Computed values

At the r²SCAN+rVV10 level, the reaction O-H* + HfCl4 → O-HfCl3* + HCl at a full inhibitor layer of acetylacetone (enol) (bound by Hacac + OH* → C5H7O2* + H2O; 3.0 per nm²) on hydroxylated monoclinic ZrO₂ (1̄11) surface with a bridging OH density of 4.5 nm⁻² (1.33 nm² of surface per supercell) (remark: not checked against measurements) shows a reaction energy (from the separated reactants to the separated products) of -0.98 eV.
At the r²SCAN on r²SCAN+rVV10 geometries level, a surface Ir atom (bonded to 9 Ir, and to C of the adsorbate; 1.0 Å below the adsorbate-free surface's top heavy atom) beside reacted W(CO)6 (split into C4O4W (on Ir and O) and 2 × CO (on Ir)) on p(2×2)-O/Ir(111) (0.25 ML, fcc hollow) (coverage 0.98 × 10¹⁴ cm⁻²) (remark: other products may be lower) shows a Bader charge of Ir (ground state) of -0.03 e and a Bader charge of Ir (with the core hole, counting its charge) of -0.17 e.
According to DFT-LDA, tetragonal (P42/nmc) ZrO2 with Er on 6.25% of the cation sites and compensating vacancies on 1.56% of the O sites (clamped to the polar phase's (111) plane at -2% biaxial strain, in its own lowest orientation, one quasi-random Zr30Er2O63 cell) (remark: the same calculation in r2SCAN+rVV10 missed its lab check) has a mean static permittivity (at fixed strain) of 35.4, a static permittivity normal to the film (at fixed strain, with its fourfold axis at about 55° to the film's normal) of 42.5, a lowest principal static permittivity (at fixed strain) of 23.1, a middle principal static permittivity (at fixed strain) of 33.1 and a highest principal static permittivity (at fixed strain) of 50.2.
At the hybrid DFT (HSE06) level, a Sb–Se defect pair (SbSi–SeSi) in elemental silicon (spin-polarized, total moment 0 μB at charge state +1 and 1 μB at charge state 0) (remark: it has rearranged away from the named sites) shows a transition level above valence band (+1/0) of 1.03 eV and a transition level below conduction band (+1/0) of 0.10 eV.